First-principles data

1. amorphous InGaZnO4 cooled from the melt at 270 K/ps, O atom (bonded to 2 In and 2 Zn; 3.61 Å from the defect) at an O vacancy with one H 4.0 Å away (charge +1; as H on metal; the missing O was bonded to 1 In and 2 Zn; the metals nearest to the vacant site are Zn at 1.8 Å, In at 2.2 Å, Zn at 2.3 Å, In at 2.8 Å and Ga at 3.1 Å): r2SCAN (remark: such values missed their lab check; a learned potential made the glass; includes a lasting rearrangement of the glass; the sign means little, as η is near 1) electric quadrupole coupling constant C_Q of the O-17 nucleus 4.20 MHz, quadrupolar asymmetry 0.93
2. hydroxylated (0001) surface of α-quartz SiO2 with 9.7 geminal Si-OH groups per nm², etch step (*O)SiF3 + HCl(g) + H2O(g) → *OH + H2O(g) + SiClF3(g) (HCl breaking the last Si-O back bond, with H2O as the proton's relay; once the site has reacted with 1 HF), periodic slab with a lateral area of 1.44 nm²: HSE06-D3(BJ)//r2SCAN+rVV10 with a CCSD(T) cluster correction (remark: not checked against measurements; a proton is already shared or passed in the adsorbed state) co-adsorption energy of the two reactant molecules (negative if bound) -0.88 eV
3. monoclinic P21/c ZrO2 (001) sandwiched between Ta-terminated TaN(111) electrodes under short-circuit conditions, 8 cation planes thick, clamped to the polar phase's lattice, twofold axis a along the polar phase's long axis, rock-salt TaN strained to fit the film, abrupt single-domain model: r2SCAN+rVV10 (remark: not checked against measurements; an electrode reconstructed in the reference capacitor) total energy referenced to the corresponding polar-phase capacitor -22 meV per formula unit, ΔE_interfaces+field relative to the polar capacitor 0.08 J/m²
4. purple plague (space group Fm-3m, #225), Sb_Al defect, element-rich limits at μi = μi(pure element) or where a vacancy formation energy reaches zero, other compounds neglected: optB86b-vdW on r2SCAN geometries (remark: not checked against measurements) solution energy of Sb under Au-rich conditions, relative to bulk Sb 0.74 eV, solution energy of Sb under Al-rich conditions, relative to bulk Sb 1.40 eV
5. MgZnO2 (Pmc21) with Sb on 6.25% of the Mg sites (1.3×10²¹ cm⁻³), ordered alloy, periodic array of neutral dopants, at the undoped r2SCAN lattice, site symmetry m: r2SCAN (remark: not checked against measurements; another form is close in energy, and other methods may prefer it) strain along the a lattice vector with the cell unconstrained 0.343 %, lattice strain along b if the cell were freed 0.224 %, (c − c₀)/c₀ expected on cell optimisation 1.214 %, dopant lattice expansion coefficient β = (Δa/a)/N 4.48 Å3, calculated band gap change due to dopant-induced lattice strain alone -0.067 eV
6. Al(CH3CH(CH2)CH3)3 adsorbed on Al/Sc-terminated Al3Sc(111) precovered with 2.5 (Cp) per nm², simulation cell of 2.03 nm² in the surface plane: optB88-vdW//rev-vdW-DF2 (remark: the same calculation in rev-vdW-DF2 missed its lab check on clean surfaces) adsorption energy E_ads (negative = bound) -1.49 eV
7. BiSbTe3 (space group P2/m, #10), Li_Bi defect, chemically ordered alloy: DD-RSH-CAM (remark: a further charge may be stable; this method missed its lab check) most positive stable charge state 0.00 e, lowest stable defect charge state -2 e
8. Ti3AlC(001)/amorphous HfO2/Ti3AlC(001), Ti atom (bonded to 1 H at 1.96 Å, 2 C at 2.07 Å and 2 Al at 2.86 to 2.99 Å; bonded to the added H; 2.2 Å into the electrode from the electrode's other outer plane) at interstitial H (4.0 Å into the electrode from the electrode's outer plane) in a stack: r2SCAN ΔSCF (remark: atoms' shifts narrowly missed their lab check; one small model of the interface; the stack's own moments are left out) Ti 2p core-level shift relative to the same atom in the defect-free structure -0.04 eV
9. CH3NCH2(ads) on Ni2Al3(10-11) with Al termination: optB88-vdW//rev-vdW-DF2 (remark: the same calculation in rev-vdW-DF2 missed its lab check) adsorption energy E_ads (negative = bound) -2.59 eV, formation energy w.r.t. CH4(g) + NH3(g) + H2(g) 0.45 eV
10. alpha-alumina (space group R-3c, #167), (Cu_i + Zn_Al) complex, charge +1, spin 1/2, about C1 symmetry, nucleus: O with 3 Al at 1.86 to 2.07 Å, 1 Cu at 1.95 Å and 1 Zn at 2.13 Å, 1.95 Å from the atom with the most spin: HSE06 ¹⁷O principal hyperfine coupling constant (smallest in magnitude) -19.4 MHz, principal component of A(¹⁷O) with the second-largest magnitude -19.5 MHz, ¹⁷O principal hyperfine coupling constant (largest in magnitude) -65.5 MHz, core contribution to the ¹⁷O Fermi contact term 11.8 MHz
11. gaseous SiF4(PMe3), name: tetrafluoro(trimethylphosphine)silicon: G0W0@ωB97X-D3(BJ)//ωB97X-D3(BJ) ionization energy of occupied level 13, counted from the highest, degenerate levels grouped 18.9 eV, ionization energy of occupied level 14, counted from the highest, degenerate levels grouped 19.6 eV
12. reaction ZrF* + H* → Zr* + HF* on Si-terminated ZrSi2(021) (axes c < a < b): r2SCAN+rVV10//rev-vdW-DF2 (remark: the same calculation in rev-vdW-DF2 missed its lab check; the saddle is only one stage's, and another may be higher; DFT didn't follow the whole path) reaction barrier referenced to the separately adsorbed reactants 2.76 eV